Simulation summary

TlSc3N2 (P63/mmc)
functional: DFT-r2SCAN
spectral extent of optical hyperbolicity: 0.71 eV
mean ε2 over 800–2500 nm (interband only, no Drude term): 14

Zr2CuIn (P4/mmm, tetragonal)
functional: DFT-r2SCAN
spectral extent of optical hyperbolicity: 0.00 eV
mean ε2 over 800–2500 nm (interband only, no Drude term): 45

Ta3CAs (Cmcm)
functional: DFT-r2SCAN
spectral extent of optical hyperbolicity: 0.00 eV
mean ε2 over 800–2500 nm (interband only, no Drude term): 42

ThAl3 (P63/mmc)
functional: DFT-r2SCAN
spectral extent of optical hyperbolicity: 0.00 eV
mean ε2 over 800–2500 nm (interband only, no Drude term): 44

Zn5Ga2 (Ibam, orthorhombic)
functional: DFT-r2SCAN
spectral extent of optical hyperbolicity: 0.00 eV
mean ε2 over 800–2500 nm (interband only, no Drude term): 95

Y4Au3Zn (Pmm2, orthorhombic)
functional: DFT-r2SCAN
spectral extent of optical hyperbolicity: 0.00 eV
mean ε2 over 800–2500 nm (interband only, no Drude term): 42

Ca2Ni2Si (Fdd2, orthorhombic)
functional: DFT-r2SCAN
spectral extent of optical hyperbolicity: 0.00 eV
mean ε2 over 800–2500 nm (interband only, no Drude term): 37

MgPtSn2 (P21/m, monoclinic)
functional: DFT-r2SCAN
spectral extent of optical hyperbolicity: 0.00 eV
mean ε2 over 800–2500 nm (interband only, no Drude term): 42

ScZr5 (Cmmm)
functional: DFT-r2SCAN
spectral extent of optical hyperbolicity: 0.00 eV
mean ε2 over 800–2500 nm (interband only, no Drude term): 39

Mo2Rh9Zn (P4/mmm)
functional: DFT-r2SCAN
spectral extent of optical hyperbolicity: 0.00 eV
mean ε2 over 800–2500 nm (interband only, no Drude term): 72

Ca5Pd6Ag (Immm)
functional: DFT-r2SCAN
spectral extent of optical hyperbolicity: 0.00 eV
mean ε2 over 800–2500 nm (interband only, no Drude term): 29

Sc3AsP2 (Pnma, orthorhombic)
functional: DFT-r2SCAN
spectral extent of optical hyperbolicity: 0.00 eV
mean ε2 over 800–2500 nm (interband only, no Drude term): 7.8

Sr2Rh2Cd (Immm, orthorhombic)
functional: DFT-r2SCAN
spectral extent of optical hyperbolicity: 0.00 eV
mean ε2 over 800–2500 nm (interband only, no Drude term): 21

Ba2Ni4Ga3Sn (P-4m2, tetragonal)
functional: DFT-r2SCAN
spectral extent of optical hyperbolicity: 0.00 eV
mean ε2 over 800–2500 nm (interband only, no Drude term): 38

Mg4PdAu3 (R-3m, rhombohedral)
functional: DFT-r2SCAN
spectral extent of optical hyperbolicity: 0.00 eV
mean ε2 over 800–2500 nm (interband only, no Drude term): 32

Sc2Zr2N3 (C2/m, monoclinic)
functional: DFT-r2SCAN
spectral extent of optical hyperbolicity: 0.00 eV
mean ε2 over 800–2500 nm (interband only, no Drude term): 24

Mg14HfZn (P-6m2)
functional: DFT-r2SCAN
spectral extent of optical hyperbolicity: 0.00 eV
mean ε2 over 800–2500 nm (interband only, no Drude term): 81

Sr2Ni2Rh (Immm, orthorhombic)
functional: DFT-r2SCAN
spectral extent of optical hyperbolicity: 0.23 eV
mean ε2 over 800–2500 nm (interband only, no Drude term): 25

YAuIn5 (P4/mmm, tetragonal)
functional: DFT-r2SCAN
spectral extent of optical hyperbolicity: 0.00 eV
mean ε2 over 800–2500 nm (interband only, no Drude term): 49

TaNb14Ir (Cmmm, orthorhombic)
functional: DFT-r2SCAN
spectral extent of optical hyperbolicity: 0.00 eV
mean ε2 over 800–2500 nm (interband only, no Drude term): 38

LaMg4Cu2 (P42/mnm, tetragonal)
functional: DFT-r2SCAN
spectral extent of optical hyperbolicity: 0.00 eV
mean ε2 over 800–2500 nm (interband only, no Drude term): 52

La5AgSn2 (I4/mmm, tetragonal)
functional: DFT-r2SCAN
spectral extent of optical hyperbolicity: 0.00 eV
mean ε2 over 800–2500 nm (interband only, no Drude term): 41

YSc2In (I-4m2)
functional: DFT-r2SCAN
spectral extent of optical hyperbolicity: 0.00 eV
mean ε2 over 800–2500 nm (interband only, no Drude term): 34

Y3RhPt2Zn2In (Amm2, orthorhombic)
functional: DFT-r2SCAN
spectral extent of optical hyperbolicity: 0.00 eV
mean ε2 over 800–2500 nm (interband only, no Drude term): 39

Zr2Ni6Si (C2/m)
functional: DFT-r2SCAN
spectral extent of optical hyperbolicity: 0.00 eV
mean ε2 over 800–2500 nm (interband only, no Drude term): 50

Ca4Pd3Au (Pmm2, orthorhombic)
functional: DFT-r2SCAN
spectral extent of optical hyperbolicity: 0.00 eV
mean ε2 over 800–2500 nm (interband only, no Drude term): 23

Mg2Ag3Ga2 (C2/m, monoclinic)
functional: DFT-r2SCAN
spectral extent of optical hyperbolicity: 0.00 eV
mean ε2 over 800–2500 nm (interband only, no Drude term): 31

Mg2Ni (I4/mmm, tetragonal)
functional: DFT-r2SCAN
spectral extent of optical hyperbolicity: 0.00 eV
mean ε2 over 800–2500 nm (interband only, no Drude term): 23

AgGa8Al5 (I-4)
functional: DFT-r2SCAN
spectral extent of optical hyperbolicity: 0.00 eV
mean ε2 over 800–2500 nm (interband only, no Drude term): 105

Ca2PdCu3Sn4 (P-4m2, tetragonal)
functional: DFT-r2SCAN
spectral extent of optical hyperbolicity: 0.00 eV
mean ε2 over 800–2500 nm (interband only, no Drude term): 32

BaRhPt2In4 (R-3m, rhombohedral)
functional: DFT-r2SCAN
spectral extent of optical hyperbolicity: 0.00 eV
mean ε2 over 800–2500 nm (interband only, no Drude term): 28

CaIrGe2 (Cmcm)
functional: DFT-r2SCAN
spectral extent of optical hyperbolicity: 0.00 eV
mean ε2 over 800–2500 nm (interband only, no Drude term): 27